formula	system	functional	remark	result
amorphous Si3N4 with surface densities of 4.3 NH2 and 4.3 NH per nm²	reaction [C4H11O3Si]* + Ru(tmm)(CO)3 → [C4H11O3Si]Ru(tmm)(CO)2* + CO (Ru(tmm)(CO)3 = tricarbonyl(trimethylenemethane)ruthenium) at a full inhibitor layer of butyltrihydroxysilane (bound by Si(nBu)(OH)3 + NH2* → SiC4H11O3* + NH3; 3.4 per nm²), 1.16 nm² cell, gas at 10 Pa	transition-state theory on HSE06-D3(BJ)//r2SCAN+rVV10	not checked against measurements; its edge-sharing tetrahedra may be unusually reactive; one patch of a glass that a learned potential made; the slab has a lower form; with estimated vibrations	log10 of the net rate per site in s⁻¹, ignoring competing reactions (150 °C) -21.5; log10 of the net rate per site in s⁻¹, ignoring competing reactions (250 °C) -17.5; log10 of the net rate per site in s⁻¹, ignoring competing reactions (350 °C) -14.7
bare (0001) face of ruthenium	reaction [C5H14NSi]* + Hf(MeCp)2Me(OMe) → Me* + [C5H14NSi]Hf(MeCp)2(OMe)* (Hf(MeCp)2Me(OMe) = methoxo(methyl)bis(methylcyclopentadienyl)hafnium) at a full inhibitor layer of (dimethylamino)trimethylsilane (bound by SiMe3(NMe2) → SiC5H14N* + ½ H2; 1.9 per nm²), 1.57 nm² cell, gas at 10 Pa	transition-state theory on r2SCAN+rVV10	not checked against measurements; from a constrained structure, not a true saddle; the product can fall back, so it assumes a further step that takes 1 s; with estimated vibrations	log10 of the net rate per site in s⁻¹, ignoring competing reactions (150 °C) -25.2; log10 of the net rate per site in s⁻¹, ignoring competing reactions (250 °C) -21.3; log10 of the net rate per site in s⁻¹, ignoring competing reactions (350 °C) -19.6
amorphous Al2O3 film surface with an areal OH density of 7.2/nm²	reaction [C6H13S]* + Mo(CO)6 → [C6H13S]Mo(CO)5* + CO at a full inhibitor layer of hexanethiol (bound by HexSH + OH* → C6H13S* + H2O; 4.5 per nm²), less one molecule per cell,, 1.11 nm² cell, gas at 10 Pa	transition-state theory on optB88-vdW//r2SCAN+rVV10	not checked against measurements; one patch of a glass that a learned potential made; the slab has a lower form; with estimated vibrations	log10 of the net rate per site in s⁻¹, ignoring competing reactions (150 °C) -21.1; log10 of the net rate per site in s⁻¹, ignoring competing reactions (250 °C) -17.1; log10 of the net rate per site in s⁻¹, ignoring competing reactions (350 °C) -14.4
bare (110) face of molybdenum	reaction GaMe3 → GaMe2* + Me* (GaMe3 = trimethylgallium) at a full inhibitor layer of butanethiol (bound by BuSH → C4H9S* + ½ H2; 5.9 per nm²), less one molecule per cell,, 1.54 nm² cell, gas at 10 Pa	transition-state theory on rev-vdW-DF2//r2SCAN+rVV10	not checked against measurements; from a constrained structure, not a true saddle; the product can fall back, so it assumes a further step that takes 1 s; the top may be a constrained point on the way into the layer; with estimated vibrations	log10 of the net rate per site in s⁻¹, ignoring competing reactions (150 °C) -7.0; log10 of the net rate per site in s⁻¹, ignoring competing reactions (250 °C) -8.3; log10 of the net rate per site in s⁻¹, ignoring competing reactions (350 °C) -9.3
amorphous SiO2 film surface with an areal OH density of 4.1/nm²	reaction O-[C5H13O2Si]* + RuCp2 → O-Ru(C5H5)* + [C5H13O2Si]C5H5 (RuCp2 = bis(cyclopentadienyl)ruthenium) at a full inhibitor layer of trimethoxy(propyl)silane (bound by Si(nPr)(OMe)3 + H* → SiC5H13O2* + CH4O; 2.8 per nm²), less one molecule per cell,, 1.45 nm² cell, gas at 10 Pa	transition-state theory on rev-vdW-DF2//r2SCAN+rVV10	not checked against measurements; a higher saddle may lie on the way; from a constrained structure, not a true saddle; one patch of a glass that a learned potential made; the separated products may be too high; the slab has a lower form; with estimated vibrations	log10 of the net rate per site in s⁻¹, ignoring competing reactions (150 °C) -38.9; log10 of the net rate per site in s⁻¹, ignoring competing reactions (250 °C) -31.6; log10 of the net rate per site in s⁻¹, ignoring competing reactions (350 °C) -26.7
bare (0001) face of cobalt	reaction Ru(tmm)(CO)3 → C7H5O3Ru* + H* (by C-H scission; Ru(tmm)(CO)3 = tricarbonyl(trimethylenemethane)ruthenium) at a full inhibitor layer of ethanol (bound by EtOH → C2H5O* + ½ H2; 5.4 per nm²), less one molecule per cell,, 1.47 nm² cell, gas at 10 Pa	transition-state theory on r2SCAN+rVV10	not checked against measurements; assumes that the H is carried off; from a constrained structure, not a true saddle; the inhibitors move aside, over an unknown barrier; the reference layer relaxed to a lower form; the top may be a constrained point on the way into the layer; with estimated vibrations	log10 of the net rate per site in s⁻¹, ignoring competing reactions (150 °C) -7.9; log10 of the net rate per site in s⁻¹, ignoring competing reactions (250 °C) -6.8; log10 of the net rate per site in s⁻¹, ignoring competing reactions (350 °C) -6.0
bare (110) face of tungsten	reaction Hf(NEtMe)4 → Hf(NEtMe)3* + NEtMe* (Hf(NEtMe)4 = tetrakis(ethylmethylamido)hafnium) at a full inhibitor layer of acetylacetone (enol) (bound by Hacac → C5H7O2* + ½ H2; 2.7 per nm²), 1.48 nm² cell, gas at 10 Pa	transition-state theory on rev-vdW-DF2//r2SCAN+rVV10	not checked against measurements; from a constrained structure, not a true saddle; the final products' energy is unknown; with estimated vibrations	log10 of the net rate per site in s⁻¹, ignoring competing reactions (150 °C) -74.2; log10 of the net rate per site in s⁻¹, ignoring competing reactions (250 °C) -61.4; log10 of the net rate per site in s⁻¹, ignoring competing reactions (350 °C) -52.6
clean p(2×2)-reconstructed Si(100) surface with asymmetric dimers	reaction Si2H6 → SiH3* + SiH3*, 1.18 nm² cell, gas at 10 Pa	transition-state theory on HSE06-D3(BJ)//r2SCAN+rVV10	r2SCAN+rVV10 missed its lab check on sticking probabilities; a lower path may exist; an approximate top, which may be no true saddle	log10 of the net rate per site in s⁻¹, ignoring competing reactions (150 °C) 1.5; log10 of the net rate per site in s⁻¹, ignoring competing reactions (250 °C) 1.4; log10 of the net rate per site in s⁻¹, ignoring competing reactions (350 °C) 1.4; log10 of the net rate per site in s⁻¹, ignoring competing reactions (450 °C) 1.4